Computed values

Formula & Case & Method & Remark & Stable charge state q for E$_{F}$ anywhere in the Si$_{0.25}$Ge$_{0.75}$ band gap [e] \\
\hline
Ge dangling bond (backed by two Si and one Ge) with P in place of the Ge near the interface of SiO2 on relaxed Si0.25Ge0.75(001) & 1.4 Å into the Si0.25Ge0.75 from interface 1 & HISS & one site in one model; shallow levels aren't counted & 0.00 \\